First-principles data

crystal; space group; functional; formation energy from the elements [eV per atom]
Cd3O2Cl2; P21/c; r²SCAN; -1.31